First-principles data

Crystal & Symmetry & System & Theory & Remark & Result \\
\hline
amorphous sp² network of BN & - & one Ar atom, at one cell's lowest site, centred 3.05 Å from the nearest atom of the undisturbed glass, closest contact Ar to B 3.09 Å, at rest & r²SCAN+rVV10 & the glass is a bond-switching model & ω$_{harm}$ of the guest (highest mode, fixed host) 120 cm^-1; harmonic vibrational frequency of the guest's 2nd highest mode with the glass atoms frozen 50 cm^-1; ω$_{harm}$ of the guest (3rd highest mode, fixed host) 40 cm^-1 \\
rutile SnO2 & P42/mnm & Re on Sn's site, charge +3, atom: Sn with 6 O at 2.02 to 2.23 Å, 3.2 Å from the defect & PBEsol ΔSCF on r²SCAN geometries & such values missed their lab check, which had only other elements; less sure, as charge may have moved towards the hole & ΔBE(Sn 3d) vs. defect-free bulk 1.30 eV \\
amorphous HfO$_2$ surface bearing 6.7 OH groups per nm² & - & reaction SiMe2(nBu)(NMe2) → SiMe2(nBu)* + NMe2* (SiMe2(nBu)(NMe2) = butyl(dimethylamino)dimethylsilane), 1.19 nm² cell & rev-vdW-DF2//r²SCAN+rVV10 & r2SCAN+rVV10 missed its lab check on barriers; a lower path may exist; one patch of a glass that a learned potential made & ΔE$_{TS}$ (vs. separated reactants) 0.58 eV \\
interstitial F in amorphous In-Ga-Zn oxide (In:Ga:Zn = 4:1:1) & - & at a site where it rests at charge -1 as a fluoride ion, with F bonded to Ga at 1.88 Å, In at 2.32 Å, Fermi level at the conduction band minimum, against ½F2 & HSE06 (relaxed in HSE06) & a learned potential made the glass; not checked against measurements; one site in one model & defect formation energy, q = -1 -2.62 eV \\